Calculated properties

GeBO₂ (C2) | r²SCAN | G-modulus 25 GPa | Young's modulus E 64 GPa
V2GaC (P63/mmc) | r²SCAN | G-modulus 133 GPa | Young's modulus E 322 GPa